| compound | space group | functional | formation energy [eV per atom] |
|---|---|---|---|
| monoclinic AlCa2SbO6 | P21/c, #14 | r²SCAN+rVV10 | -2.87 |
| monoclinic TiSi5O12 | P2, #3 | r²SCAN+U | -3.12 |
| Y3O4F | R-3m | r2SCAN | -3.96 |
| orthorhombic MgMnGa2N4 (magnesium manganese gallium nitride) | Pmn21, #31 | r2SCAN | -0.55 |
| monoclinic Ir2Rh5Ta4Hf2Sb7 | C2, #5 | r2SCAN | -0.71 |
| trigonal Ag37Pb2 intermetallic | P-3, #147 | r2SCAN | 0.02 |
| monoclinic MoIrPd intermetallic | P2/m, #10 | r2SCAN | -0.21 |
| orthorhombic AgCuVO4 (silver copper vanadium oxide) | Pnma, #62 | r2SCAN | -1.53 |
| Zn2GaGeSiAs5 | C2221 | r²SCAN+rVV10 | -0.28 |
| tetragonal MgLu3As3Te | P4/nmm, #129 | r²SCAN+rVV10 | -1.51 |
| cubic ZnMo2O4 (zinc molybdenum oxide) | Fd-3m, #227 | r²SCAN+U | -1.88 |
| Ni4GeSi3 | P21/m | r2SCAN | -0.41 |